| compound | space group | case | functional | remark | result | expt. |
|---|---|---|---|---|---|---|
| Sr3SnHfTiO9 | Amm2 | - | PBEsol | - | density 6.395 g/cm³; mean distance to the nearest neighbour 2.121 Å; lattice constant a 4.032 Å; lattice constant b 5.674 Å; lattice constant c 17.07 Å; mean distance from Ti to its 6 nearest neighbours 1.963 Å | - |
| ReMoP2As2 | P1, no. 1 | - | PBEsol | - | density of states within about 0.4 eV of the Fermi level 0.292 states/eV per atom | - |
| dicalcium stannate (Ca2SnO4) | Pbam, no. 55 | (010)-oriented surface, 9.7 Å thick film | PBEsol | - | mean distance to the nearest neighbour 2.126 Å; distance between the film's outermost nuclei 8.434 Å; shortest distance between two atoms 2.025 Å | - |
| SnSi3 | P3m1 | (11-20) surface, 4.1 Å film, hydrogen-capped | PBE | doubtful: the reference from which the result counts may be unsound | surface energy relative to the bulk and H2 molecules 0.129 J/m² | - |
| Au4N3BrCl2 | C2, no. 5 | - | PBE | - | density 8.134 g/cm³; mean distance to the nearest neighbour 2.163 Å; lattice constant a 11.61 Å; lattice constant b 5.342 Å; lattice constant c 7.961 Å; β of the conventional cell 125.8 ° | - |
| HfZrSe4 | P21/m | - | PBE+D3(BJ) | - | volume 24.2 Å³/atom | - |
| (100)-oriented ordered GaP0.5As0.5 surface | C2/m, no. 12 | 13.1 Å thick film | MACE-MPA-0 (machine-learned potential) | - | surface energy 0.71 J/m2 | - |
| RbKGeF6 | P3m1 | (11-20) surface, 11.7 Å film | PBE | - | mean distance to the nearest neighbour 2.035 Å; distance between the film's outermost nuclei 11.15 Å; shortest distance between two atoms 1.790 Å | - |
| RuRhO4 | P21/c | (001) surface, 7.7 Å film | r²SCAN+rVV10 | - | work function 5.61 eV | - |
| Ga2AlAs2Sb | Cm | (010) surface, 4.2 Å film | HSE06@PBE | - | calculated smallest direct gap 2.219 eV | - |
| (110)-oriented B3 beryllium sulphide surface | - | 15.5 Å thick film | PBEsol | - | calculated band gap 2.64 eV | bulk BeS (F-43m): band gap 5.5 eV |
| SiS2 | P21/c | sheet, 2 layers | r²SCAN+rVV10 | - | electron affinity 3.14 eV | - |